Computed values

formula & space group & case & method & remark & formation energy [eV] \\
\hline
Y4Ga2O & I4/mmm & V_O[0] center, relative to the pure elements, supercell of 35 atoms & MACE-MPA-0 (machine-learned potential) & - & 6.36 \\
Fe7Ni & R-3m & V_Fe[0] center (site 4 of 4), 32-atom supercell, Fe-rich conditions & SevenNet-l3i5 (machine-learned potential) & - & 1.23 \\
K2BaCuN6O12 & Fmmm & V_K[0] center, relative to the pure elements, supercell of 44 atoms & GGA-PBEsol & - & 3.03 \\
In8P4As3Sb & P3m1 & In_P[0] center (site 4 of 4), relative to the pure elements, supercell of 48 atoms & GGA-PBEsol & doubtful & 1.91 \\
AuAg & P-3m1 & He_i[0] center, 36-atom supercell, Au-rich conditions & r²SCAN+rVV10 & doubtful: it includes the strain energy of another functional's geometry & 2.95 \\
Hf12ZrAl3 & P4/mmm & C_i[0] center, relative to the pure elements, supercell of 32 atoms & MACE-MPA-0 (machine-learned potential) & - & -0.99 \\
VRu4Si3 & P4/mmm & Ru_V[0] center, relative to the pure elements, supercell of 32 atoms & GGA-PBEsol & - & 2.23 \\
rosiaite-type MnSb2O6 & - & Mn_i[0] center, relative to the pure elements, supercell of 27 atoms & GGA-PBEsol & - & 1.55 \\
Zn7Ga3 & P-1 & V_Zn[0] center (site 3 of 4), 30-atom supercell, Ga-rich conditions & vdW-DF-cx & doubtful: it includes the strain energy of another functional's geometry & 0.45 \\
ScInAlN3 & P3m1 & neutral N interstitial, 48-atom cell, from the pure elements & MACE-MPA-0 (machine-learned potential) & doubtful & 2.02 \\
ZnTa2N4 & Fd-3m & V_N[0] center, relative to the pure elements, supercell of 28 atoms & MACE-MPA-0 (machine-learned potential) & - & 2.49 \\
TaNb2Co9 & P4/mmm & Co_Ta[0] center, relative to the pure elements, supercell of 48 atoms & PET-OMat-S (machine-learned potential) & - & 1.96 \\
TaMn4Zn & F-43m & Mn_Zn[0] center, relative to the pure elements, supercell of 24 atoms & r²SCAN & doubtful: the cells may be in different spin or electronic states, so their differences needn't come from the stated change & -2.16 \\
Ca2BiSbO6 & R3 & Bi_i[0] center, relative to the pure elements, supercell of 40 atoms & r²SCAN & - & 5.13 \\
Ga6AlAs7 & R3 & V_As[0] center (site 1 of 3), relative to the pure elements, supercell of 42 atoms & HSE & doubtful: it includes the strain energy of another functional's geometry & 4.14 \\
In2Ga2S3Se & R3m & neutral In vacancy (site 2 of 2), 32-atom cell, from the pure elements & LDA & doubtful: it includes the strain energy of another functional's geometry & 2.85 \\